AlN, complex of the Al vacancy and Hf replacing Al, charge 0, spin 1, about Cs symmetry, nucleus: N with 4 Al at 1.89 to 1.90 Å, 2.89 Å from the atom with the most spin, mean of 2 alike
functional: DD-PBE0 on HSE06 geometries
¹⁴N Fermi contact hyperfine constant: 1.82 MHz
¹⁴N anisotropic hyperfine constant b (A∥ = a + 2b): 0.98 MHz
¹⁴N quadrupole coupling constant e²qQ/h: -0.06 MHz
atomic spin population (Voronoi partitioning): 0.033 electrons